La3Zn8In3 (C2/m), neutral interstitial O, 28-atom simulation cell by PBEsol -> density of states within about 0.4 eV of the Fermi level 0.460 states/eV per atom